Compound, Symmetry, Case, Theory, Remark, Result
SiGe₃, P3m1, +3% biaxial strain in the (0001) plane, LDA, -, strain energy per atom 21.74 meV per atom; average of the two in-plane principal stresses (tension taken as positive) 5.108 GPa
In₂AlP₂As, Cm, on the lattice of In2GaP2As, PET-MAD-S 1.6 (machine-learned potential), -, bulk modulus B 66 GPa
LaV₂, P6/mmm, -, HSE06, not the ground state; doubtful: it relaxed to a cell whose proportions differ from the given one's by over 8%, atomic volume 21.4 Å3/atom
Al₃B₃N₅As, Cm, -, rev-vdW-DF2, -, D(E) averaged from about 0.4 eV below to about 0.4 eV above EF 0.091 states/eV per atom
Fe₆CoPt₂Mn, P4mm, -, PBEsol, -, net magnetic moment μ 1.78 μ_B/atom
Mo₄SSe₃Te₄, Cm, -, rev-vdW-DF2, -, direction-averaged hole mass mh (harmonic mean) 1.816 m_0
VIrCoSn, F4̄3m, -, SOGGA, -, atomic volume 14.3 Å3/atom
Rh₆Zn₃Al₂Ga, Cmmm, -, PBEsol, -, elastic-constant Debye temperature TD 450.8 K